Σ83 (735)[11-2] symmetric tilt grain boundary in diamond-cubic Si | r2SCAN meta-GGA (remark: not checked against measurements; the cut leaves faces that lie above the crystal's plain ones) | work of separation of the interface 2.56 J/m²
(312) twin boundary in NiSi with the MnP structure | RPBE (remark: not checked against measurements; a lower structure may exist) | work of separation of the interface 2.21 J/m²